Computed values

## (VO)2F4·3H2O (C2/c, monoclinic)
hybrid DFT (HSE06) results
electronic permittivity: 2.50
refractive index: 1.58
birefringence: 0.063
reflectance below the gap: 0.051
electronic polarisability: 12.4 Å³ per formula unit

## WTa (Imma, orthorhombic)
PBEsol + SOC results
plasma energy: 6.7 eV
root mean square Fermi speed: 0.65 ×10⁶ m/s
states of both spins at Fermi level: 0.68 per eV per atom
electron phonon coupling lambda: 0.31
transport electron phonon coupling: 0.30
phonon energy below which half of the transport coupling lies: 18 meV